Calculated properties

Crystal & Space group & Case & Functional & Na displacement from the ideal lattice site [Å] \\
\hline
rhombohedral ZnInGaO$_4$ & R3m, No. 160 & Na substituting for In, ordered model, q = -2 & r²SCAN & 0.01 \\
wurtzite GaN & - & Na substituting for Ga, charge state -2 & r²SCAN & 0.02 \\